r²SCAN predicts that KNaOsO4 [I-4, tetragonal] has a magnitude of e²qQ/h at the Na site of 0.781 MHz, a highest-frequency Na NQR line of 0.390 MHz, an oxygen electric field gradient (Vzz) of 8.35 ×10²¹ V/m², an oxygen electric field gradient (EFG) asymmetry parameter of 0.45, a magnitude of e²qQ/h at the O site of 5.17 MHz and a highest-frequency O NQR line of 1.50 MHz.